Simulation summary

compound  system  theory  remark  CQ(⁷³Ge) [MHz]  quadrupole asymmetry parameter  N↑ − N↓ in the atom's Voronoi cell [electrons]  net s-electron spin within the atom's projector augmented-wave sphere [electrons]  p-orbital spin population in the atom's PAW sphere [electrons]
tetragonal GeO2  vacancy–nitrogen complex (Vac_O–N_O), charge 0, spin 1/2, about C2v symmetry, nucleus: Ge with 6 O at 1.87 to 1.92 Å, 5.33 Å from the atom with the most spin, mean of 4 alike  HSE06 hybrid DFT  this charge is never the stable one  18.9  0.72  0.003  0.003  0.001